First-principles data

Task: estimate the r2SCAN molecular dynamics result for the recoil ejection of SiCl from the surface of initially bare Si(100), with buckled dimers (p(2×2)), then modified (added Cl: 3.4 per nm²) (kick along the outward normal to the group SiCl as a whole, which has 3 Si-Si bonds to the surface and whose Si lies 1.94 Å below the highest atom, 1.18 nm² cell at 0 K, one trajectory after a recoil of 9.252 eV).
Answer: force on the SiCl group directed back towards the surface at 9.83 fs 3.39 eV/Å, force on the SiCl group directed back towards the surface at 20.48 fs 4.59 eV/Å, force on the SiCl group directed back towards the surface at 34.36 fs 3.31 eV/Å, force on the SiCl group directed back towards the surface at 51.15 fs 1.78 eV/Å, force on the SiCl group directed back towards the surface at 69.59 fs 1.76 eV/Å and force on the SiCl group directed back towards the surface at 93.03 fs 1.03 eV/Å